DFT results

Compound; Space group; Case; Functional; Remark; Result
CaLaAgTe3; P21/m; -; r2SCAN; -; mean interatomic distance between calcium and its 6 nearest neighbouring atoms 3.175 Å
lead diselenide; I4/mcm; Lu_Pb, 12.5% Lu; r2SCAN; -; "lattice parameter a 6.471 Å; length of lattice vector c 7.659 Å; average nearest-neighbor distance at the 8-coordinate dopant site 2.981 Å; ΔV/V (per-atom volumes) -2.021 %"
AsSeCl; C2/m; -; rVV10; -; computed bandgap 0.92 eV
(11-20) V3Cr4 surface; R3m; 6.1 Å film; HISS; doubtful: it includes the strain energy of another functional's geometry; surface energy σ 3.59 J/m²
(1 0 0) Ti4CoCu3 surface; I4mm; 6.4 Å film; r2SCAN; -; DOS near E_F (about ±0.2 eV) 0.831 states/eV per atom
Cs2RbAg3As2; R-3m; -; PBEsol; -; average volume per atom 31.3 Å^3/atom
Ti4CSb2P; P-3m1; As substituting for Sb, 1 in 8; PBEsol; -; DOS near E_F (about ±0.4 eV) 0.587 states/eV per atom
(0 1 0) Hf2Nb2CN2 surface; Imm2; 8.9 Å film; r2SCAN; -; surface energy σ 1.77 J/m²